Computed values

Formula  Symmetry  Theory  Absorption length at 30.4 nm (TDDFT) [nm]  Absorption length at 58.4 nm (TDDFT) [nm]  R(30.4 nm) from TDDFT [%]  R(58.4 nm) from TDDFT [%]
Ca2GaN  Cmcm  r2SCAN  18.1  37.7  1.66  0.40
Sc2Fe2Si2C  C2/m  r2SCAN  9.1  17.9  2.51  8.3
FeSi2  Cmce  r2SCAN  51.5  13.7  0.44  30.0
ruthenium oxide Ru2O5  C2/c  r2SCAN  13.3  5.9  1.48  12.5
Ca2FeIrO6 double perovskite  -  r2SCAN  11.1  7.8  3.26  8.3
BaSr2IrO5  Immm  r2SCAN  18.1  6.8  1.88  9.8
intermetallic ZrRh  Pnma  r2SCAN  7.8  9.7  3.96  9.4
calcium gold nitride Ca2AuN  Cmcm  r2SCAN  13.9  17.0  2.26  1.8
MnCN2  R-3m  r2SCAN  21.0  9.0  0.84  10.5
Sr3Al2P4  C2/c  r2SCAN  53.4  21.3  0.54  1.9
iron rhodium sulfide FeRhS4  P21/c  r2SCAN  33.9  7.0  0.67  30.6
lithium niobium boride LiNbB4  P6/mmm  r2SCAN  15.9  11.5  1.17  20.8
strontium iridium boride SrIr3B2  P6/mmm  r2SCAN  15.5  5.3  2.14  20.5
barium manganese ruthenium oxide BaMn2Ru4O11  C2/c  r2SCAN  13.8  5.0  1.69  16.6
CuCoS4  P21/c  r2SCAN  47.6  9.2  0.46  27.0
SrLaNiRuO6  Pc  r2SCAN  14.5  7.4  2.08  8.3
intermetallic MnIr6Ga5  Immm  r2SCAN  12.9  7.4  1.63  16.8
manganese palladium arsenide MnPd2As  Fm-3m  r2SCAN  13.9  8.8  0.99  9.4
Cs2IrOCl5  Cmcm  r2SCAN  66.7  9.1  0.43  12.2
barium carbide BaC6  P63/mmc  r2SCAN  35.2  5.5  1.27  17.1
intermetallic CaAgZn  C2/m  r2SCAN  16.0  23.7  1.08  1
vanadium arsenide VAs  Cmcm  r2SCAN  34.7  18.8  0.13  18.5
Pt  -  r2SCAN  8.6  3.6  3.83  27.3
orthorhombic CaTiO3  Pnma  r2SCAN  9.7  7.1  2.38  9
calcium lanthanum ruthenium oxide Ca2LaRuO6  Pc  r2SCAN  14.2  9.2  3.1  5.7
yttrium ruthenium selenide Y6RuSe5  C2/m  r2SCAN  19.8  27.5  1.19  2.42
magnesium cobalt manganese oxide MgCo2Mn2O8  Imm2  r2SCAN  11.7  6.8  1.43  10.3
nickel manganese iron oxide NiMnFeO4  Imma  r2SCAN  11.8  6.6  1.71  13.6
titanium silicide TiSi  Fm-3m  r2SCAN  12.5  59.4  0.92  7
NaSi3BO8  P-1  r2SCAN  20.5  7.4  0.73  11.4
W3Si4  I4/mmm  r2SCAN  32.7  10.3  0.15  53.2
CuS2  Pa-3  r2SCAN  48.4  11.4  0.38  20.0